Simulation summary

r2SCAN meta-GGA run on Pd4CuSe8 (space group No. 216) finished: ε″ (interband, 3 eV) = 11, ε″ (interband, 5 eV) = 3.6
r2SCAN+rVV10 run on C11H7ClO3 (space group P-1) finished: electron effective mass along a direction 5° from [100] = 3.5 m0, electron effective mass m_e* (9° off the b-axis) = 25 m0
r2SCAN meta-GGA run on ReZnLi4O6 (space group No. 5) finished: electron band mass = 3.80 m0
r2SCAN meta-GGA run on RhNa2KH6 (space group No. 164) finished: valence-band hole effective mass within the ab plane = 27 m0, m_h* along c = 25 m0
r2SCAN+U run on FeLi4Si2O7 (space group No. 9) finished: site-resolved magnetic moment (Fe) = 3.33 μB
r2SCAN+rVV10 run on BeNiLa2I (space group No. 187) finished: computed energy gap including spin-orbit interaction = 0.00 eV
r2SCAN+rVV10 run on CoPdTe4 (space group C2/m) finished: single-crystal elastic constant C46 = -1.4 GPa
r2SCAN meta-GGA run on CuPd3Mn (space group No. 15) finished: enthalpy of formation = -0.3 eV atom⁻¹
r2SCAN+rVV10 run on BiLa4NS2 (space group No. 63) finished: bismuth 6p occupation number per atom = 3.8, Bi 6p-band center vs. E_F (occupied states) = -2.13 eV, nitrogen 2p occupation number per atom = 3.8, N 2p-band center vs. E_F (occupied states) = -2.95 eV, sulfur 3p occupation number per atom = 4.5, S 3p-band center vs. E_F (occupied states) = -4.57 eV
r2SCAN meta-GGA run on GaIr4Sr2Si3 (space group No. 115) finished: wavelength of the dip in R(λ) = 520 nm, R_min at the reflectivity dip = 48 %
r2SCAN+U shifted to the HSE06 gap run on BaYb2NiO5 (space group Immm) finished: refractive index n_a at 589 nm = 2.01, refractive index n_b at 589 nm = 2.05, refractive index at 589 nm for light polarized along c = 2.11
r2SCAN meta-GGA run on ZrInS2 (space group No. 164) finished: indium 5s occupation number per atom = 1.7, In 5s-band center vs. E_F (occupied states) = -4.24 eV, indium 5p occupation number per atom = 1.2, zirconium 4d occupation number per atom = 2.8, sulfur 3p occupation number per atom = 4.6, S 3p-band center vs. E_F (occupied states) = -4.10 eV
r2SCAN meta-GGA run on Al2Ag10Sr (space group No. 69) finished: ε″ (interband, 0.5 eV) = 102, ε″ (interband, 0.75 eV) = 73, ε″ (interband, 1 eV) = 54, ε″ (interband, 1.25 eV) = 35, ε″ (interband, 1.5 eV) = 25, ε″ (interband, 2 eV) = 11
r2SCAN+U+rVV10 run on NiCsCl3 (space group No. 194) finished: mean Ni spin magnetic moment including the spin polarization it induces = 2 μB
r2SCAN meta-GGA run on Al2Y2Ca (space group No. 127) finished: magnetic moment per atom = 0.2 Bohr magnetons per atom
r2SCAN meta-GGA run on ZnMgCaF6 (space group No. 163) finished: non-SOC r2SCAN band gap = 6.35 eV
r2SCAN+rVV10 run on Y2TmK3S6 (space group No. 12) finished: potassium 3p occupation number per atom = 6.0, centroid of the occupied K 3p PDOS (E_VBM = 0) = -12.74 eV, thulium 5d occupation number per atom = 1.8, yttrium 4d occupation number per atom = 1.7, sulfur 3p occupation number per atom = 4.9, centroid of the occupied S 3p PDOS (E_VBM = 0) = -1.47 eV
r2SCAN meta-GGA run on ZnCuLa (space group No. 12) finished: average Bader volume per La atom = 23.2 Å^3, average Bader volume per Cu atom = 19.4 Å^3, average Bader volume per Zn atom = 19.8 Å^3
r2SCAN meta-GGA run on SnCu2Ca6 (space group No. 71) finished: mean Bader effective charge Q_B of Ca = 1.19 e, mean Bader effective charge Q_B of Cu = -1.73 e, mean Bader effective charge Q_B of Sn = -2.64 e
HSE06 hybrid DFT run on CeBaO2Cl (space group No. 99) finished: size of the largest magnetic moment inside any cerium atomic sphere = 0.93 μB
r2SCAN+rVV10 run on Hg3GeTe2F6 (space group No. 164) finished: EFG V_zz (F) = 13.1 ×10²¹ V/m², EFG asymmetry parameter η at the F site = 0.11
r2SCAN meta-GGA run on β-OsP4 finished: hole effective mass along a direction 10° from [1−11] = 0.37 m0, hole effective mass along a direction 24° from [110] = 0.97 m0, hole effective mass along a direction 13° from [011] = 1.2 m0
r2SCAN+rVV10 run on Fe2TaS3 (space group P21/m) finished: magnetic moment per atom = 0.8 Bohr magnetons per atom
r2SCAN with spin–orbit coupling run on LiClO4·3H2O (space group No. 186) finished: spin splitting of the valence band = 0.00 meV, CB spin splitting = 0.00 meV
r2SCAN+rVV10 run on Ba4AlAs4 (space group P42/nmc) finished: density of electronic states at ε_F = 0.90 per eV per atom
r2SCAN+rVV10 run on Ag2PbPdCl8 (space group P2/m) finished: density of states at the Fermi level with spin-orbit coupling = 0.09 per eV per atom
r2SCAN meta-GGA run on Ga9Co4Y11 (space group No. 65) finished: enthalpy of formation = -0.5 eV atom⁻¹
r2SCAN meta-GGA run on Ni6Ca2GeC (space group No. 166) finished: ε″ (interband, 0.5 eV) = 77, ε″ (interband, 0.75 eV) = 62, ε″ (interband, 1 eV) = 43, ε″ (interband, 1.25 eV) = 28, ε″ (interband, 1.5 eV) = 19, ε″ (interband, 2 eV) = 12
r2SCAN meta-GGA run on Ga2CuY (space group No. 63) finished: real permittivity ε′ at 633 nm = -2.0, imaginary part of the dielectric function at 633 nm = 12
r2SCAN meta-GGA run on Co9V2Nb (space group No. 123) finished: EFG V_zz (Nb) = -0.05 ×10²¹ V/m², EFG asymmetry parameter η at the Nb site = 0.00, modulus of the niobium nuclear quadrupole coupling e²Qq/h = 0.410 MHz, highest Nb NQR frequency = 0.068 MHz, EFG V_zz (V) = 0.20 ×10²¹ V/m², EFG asymmetry parameter η at the V site = 0.00
r2SCAN+U run on FrNiInF6 (space group Imma) finished: computed energy gap = 3.8 eV
r2SCAN meta-GGA run on Cu6LuO8I (space group No. 225) finished: ħω_p = 1.64 eV, √⟨v_F²⟩ = 2.35 ×10⁵ m/s, electrical resistivity times electron MFP = 46.1 ×10⁻¹⁶ Ω m², spin polarization P of the electric current = 100 %